Calculated properties

Ta [Im-3m], randomly placed Ga atoms on Ta sites, 3.0 per 100 lattice sites by LDA on PBEsol geometries => density of states at the Fermi level 1.2 states/(eV atom)
Rh(EtCp)(cod) adsorbed on Rh(100), cod: 1,5-cyclooctadiene by optB88-vdW//rev-vdW-DF2 (remark: the same calculation in rev-vdW-DF2 missed its lab check on binding energies; an adsorbed state has a lower form, perhaps behind a barrier) => harmonic free energy of adsorption at 10 Pa (200 °C) -0.68 eV, harmonic free energy of adsorption at 10 Pa (300 °C) -0.40 eV, harmonic free energy of adsorption at 10 Pa (400 °C) -0.12 eV
magnesium oxide, vacant O site complexed with B incorporated on the Mg sublattice (Va_O–B_Mg), charge +2, spin 1/2, about Cs symmetry, nucleus: B with 3 O at 1.40 Å and 3 Mg at 2.44 to 2.45 Å, part of the defect, 4.87 Å from the atom with the most spin by r2SCAN on HSE06 geometries => quadrupole coupling eQVzz/h of ¹¹B 3.46 MHz, net spin on the atom (in its Voronoi cell) 0.019 electrons
dissociation of adsorbed HCOOH into adsorbed HCOO and H on CH2CHCHCH2-precovered Mo(110) (1.8 CH2CHCHCH2 per nm²), supercell area of 1.12 nm² by rev-vdW-DF2 (remark: this method missed its lab check on clean surfaces' barriers; the layer has a lower arrangement that the search missed; any barrier to entering the layer is left out) => energy of the transition state relative to the gas-phase reactant -1.11 eV
boron atom adsorbed on the Al/Ru termination of RuAl(110), most favorable site, 1.3 B atoms nm⁻² by rev-vdW-DF2 => vibrational frequency of B in the fixed host (lowest of three modes) 265 cm⁻¹, vibrational frequency of B in the fixed host (middle of three modes) 563 cm⁻¹, vibrational frequency of B in the fixed host (highest of three modes) 577 cm⁻¹
initially unpassivated silver (100) surface with fluorine adsorbed to an areal density of 12.0 atoms/nm², removal of one surface atom as Ag(g), 1.33 nm² supercell by r2SCAN+rVV10 (remark: not checked against measurements; a rebuilt layer, which a real surface needn't reach; an upper bound) => removal energy (at the easiest site found, with any ligands taken from the surface) 3.83 eV
shorted capacitor of tetragonal (P42/nmc) ZrO2 (100) between O-ended IrO2(100) electrodes, 8 cation planes thick, clamped to the polar phase's lattice, pseudocubic indices, fourfold axis in the plane along the polar phase's long axis, rutile IrO2 strained to fit the film, single domain by RPBE on r2SCAN+rVV10 geometries (remark: not checked against measurements; an electrode reconstructed in the reference capacitor; an interface reacted in the reference capacitor; the film didn't stay polar in the reference capacitor) => energy relative to the same capacitor with a film that started polar 2 meV per formula unit
o-hafnium oxide [Pca2_1, No. 29], Sc incorporated on the Hf sublattice complexed with C incorporated on the O sublattice (Sc_Hf–C_O), charge +2, at a 3-fold site of O, C1 symmetry, local vibrational mode: the 2nd highest of 2, an asymmetric O-C-O stretch by r2SCAN => share of the mode's kinetic energy (on the defect's C) 0.59, share of the mode's kinetic energy (on an O 1.41 Å from the defect's C) 0.20, share of the mode's kinetic energy (on an O 1.40 Å from the defect's C) 0.14
Si0.5Ge0.5(100)-(2×1):Cl surface with one Cl bonded to each dimer atom, one impact of a neutral 50 eV Ar atom, incident at 55° from the normal, on a line that passes 1.64 Å from Cl 2.0 Å above the top and 1.44 Å from Cl 1.9 Å above the top, slab at 0 K, at the moment of the greatest force on the projectile by RPBE on r2SCAN geometries (remark: not checked against measurements; one trajectory, not a mean) => potential energy (relative to the slab at rest and the projectile far away) 12.54 eV
monoclinic zirconia [P2_1/c, No. 14], Mg incorporated on the Zr sublattice complexed with Mg incorporated on the Zr sublattice (Mg_Zr–Mg_Zr), global-minimum configuration found for each charge state by HSE06 (remark: not checked against measurements) => change in formation energy at a hydrostatic volume change of -1.5% (charge -2, Fermi level at the valence band top) -5 meV, change in formation energy at a hydrostatic volume change of +1.5% (charge -2, Fermi level at the valence band top) 50 meV, change in formation energy at -2% biaxial strain in the (001) plane (charge -2, Fermi level at the valence band top) 115 meV, change in formation energy at +2% biaxial strain in the (001) plane (charge -2, Fermi level at the valence band top) -101 meV, change in formation energy at -1% strain under uniaxial stress along [100] (charge -2, Fermi level at the valence band top) 83 meV, change in formation energy at +1% strain under uniaxial stress along [100] (charge -2, Fermi level at the valence band top) -76 meV
germanium, P on a lattice site complexed with Bi on a lattice site (P_Ge–Bi_Ge), 0 charge state, lattice parameters fixed at experimental values by r2SCAN (remark: such values missed their lab check; one k-point can split like atoms by about 0.3 eV) => initial-state Ge 2p binding-energy shift from the perfect crystal (mean over 3 atoms 2.6 Å from the defect's centre) 0.15 eV, initial-state Ge 2p binding-energy shift from the perfect crystal (mean over 3 atoms 3.9 Å from the defect's centre) -0.07 eV, initial-state Ge 2p binding-energy shift from the perfect crystal (mean over 2 atoms 4.0 Å from the defect's centre) 0.09 eV, initial-state Ge 2p binding-energy shift from the perfect crystal (mean over 3 atoms 4.3 Å from the defect's centre) -0.10 eV, initial-state Ge 2p binding-energy shift from the perfect crystal (mean over 3 atoms 4.9 Å from the defect's centre) -0.01 eV, initial-state Ge 2p binding-energy shift from the perfect crystal (mean over 3 atoms 6.4 Å from the defect's centre) -0.13 eV
NH2/H-terminated AlN(10-10) (one NH2 on each surface Al, one H on each surface N), band of the Hf-N stretch of NH bonded to Al and Hf (one mode per cell) at the reacting site after the step N-H* + N-Hf(NH2)3* → (N)2Hf(NH2)2* + NH3 (earlier: HfCl4 binds at N-H and loses Cl as HCl, then NH3 replaces the grafted group's Cl with NH2, releasing HCl (three times)), 0.9 nm² surface cell by rev-vdW-DF2 (remark: the product may have lower forms; less sure, as it couples to atoms that were held) => harmonic wavenumber 558 cm-1
the aqueous cleavage of the Mo-O bond of MoO2(OH)-OMoO2OH (a cluster model of MoO3) by OH⁻, 6 further explicit waters, etchant at 1 mol/L, hydrolysis by ωB97M-V/C-PCM//B3LYP-D4 (remark: this method missed its lab check; includes the metal's uptake of water; the metal may hold too few waters; forms with a further bridge, which can be much lower, were left out) => Gibbs energy of the reactant complex relative to the separated reactants (25 °C) -130.2 kJ/mol, Gibbs energy of the transition state relative to the separated reactants (Mo-O breaks, 25 °C) -78.0 kJ/mol, Gibbs energy of the product complex relative to the separated reactants (25 °C) -89.0 kJ/mol
α-alumina [R-3c, No. 167], Zr incorporated on the Al sublattice complexed with F incorporated on the O sublattice (Zr_Al–F_O), charge -1, spin 1/2, about C1 symmetry, nucleus: Al with 5 O at 1.89 to 2.05 Å, 3.06 Å from the atom with the most spin by r2SCAN on HSE06 geometries => quadrupole coupling eQVzz/h of ²⁷Al -10.3 MHz, net spin on the atom (in its Voronoi cell) 0.011 electrons
cobalt precursor CCTBA adsorbed on a clean tungsten (110) surface, molecular adsorption, coverage 0.67 nm⁻² by r2SCAN+rVV10 (remark: partly dissociated, with a bond stretched by over 18%) => shortest bond from adsorbate H to surface W 2.15 Å, largest change in Co-C bond length on adsorption 2.444 Å, largest change in Co-Co bond length on adsorption 0.437 Å
P on Si's site near the interface of SiO2 on Si0.75Ge0.25(001) strained to Si, z = 1.1 Å into a-SiO2 (z = 0 at interface 1), bonding neighbors: 4 O by HSE06 (remark: one site in one model; one charge is only metastable; this method missed its lab check) => transition level above valence band of Si0.75Ge0.25 (+1/0) 1.74 eV, transition level below conduction band of Si0.75Ge0.25 (+1/0) -0.83 eV, transition level above valence band of amorphous SiO2 (+1/0) 5.56 eV, transition level below conduction band of amorphous SiO2 (+1/0) 1.92 eV, transition level above valence band of Si0.75Ge0.25 (+1/-1) 0.92 eV, transition level below conduction band of Si0.75Ge0.25 (+1/-1) -0.01 eV